Computed values

Compound	System	Functional	Remark	Result
bare NiSi(010), in the setting Pnma, whose b is the shortest axis	surface Si atom (bonded to 4 Ni and Si, and to B of the adsorbate; 0.1 Å below the adsorbate-free surface's top heavy atom) beside intact adsorbed BH3, coverage 0.89 per nm²	r²SCAN on r²SCAN+rVV10 geometries	the thin slab distorts; the surface is metastable, as it has a lower form	net Bader charge of the silicon atom in the ground state 0.84 e; Bader atomic charge q(Si) in the core-hole final state, hole charge counted -0.16 e
clean β-Si3N4(0001) slab	surface Si atom (bonded to H and 3 N; 0.2 Å below the adsorbate-free surface's top heavy atom; one of 2 alike) beside reacted Si2H6 (split into SiH2 (on N and Si), H (on Si) and SiH3 (on N and Si)), areal coverage of 0.67 per square nanometer	r²SCAN on r²SCAN+rVV10 geometries	the surface is metastable, as it has a lower form; other products may be lower	net Bader charge of the silicon atom in the ground state 2.96 e; Bader atomic charge q(Si) in the core-hole final state, hole charge counted 2.68 e; range of initial-state Si 2p3/2 core-level shifts among like atoms (max − min) 0.31 eV